Calculated properties

Compound  Case  Theory  Remark  Result
reaction MoF$_5$* → MoF$_4$* + F* on Si-terminated tetragonal MoSi$_2$(112) precovered with 6.5 CH$_3$ per nm²  supercell area of 1.24 nm²  harmonic transition-state theory on r²SCAN+rVV10//rev-vdW-DF2  the same calculation in rev-vdW-DF2 missed its lab check on clean surfaces' barriers; the layer has a lower arrangement that the search missed; the saddle has no imaginary mode on a rigid slab; the surface itself rearranges; the layer rearranges into a higher form than its reference, and a lower one may exist; may include a further rebuilding of the surface; may be too fast, as any rise to the separated fragments isn't counted  log10 of the reaction probability per collision from the gas (300 °C, if the layer doesn't block it) -0.4
initially unpassivated niobium (110) surface with fluorine adsorbed to an areal density of 4.3 atoms/nm²  removal of one surface atom as NbF3(g), 0.92 nm² supercell  rev-vdW-DF2//r²SCAN+rVV10  not checked against measurements; an upper bound  removal energy (at the easiest site found, with any ligands taken from the surface) 7.06 eV